* As1 Ca2 Cu1 Ge2 (P3m1): r2SCAN energy released on N₂ uptake 1.55 eV per molecule, N₂ mass uptake (step 1) 7.7 %